Computed values

[PBEsol] ordered Si0.5Ge0.5 in No. 119, under biaxial strain of -2.4% in the (001) plane: unit-cell edge length a = 3.829 Å, c = 16.92 Å, density ρ = 4.045 g/cm3, average nearest-neighbor distance = 2.367 Å, minimum first-shell distance around Si = 2.347 Å, maximum distance from Si to its first-shell neighbors = 2.376 Å
[EAM (force field)] CuCo2Ti in No. 156: average volume per atom = 13 Å³ per atom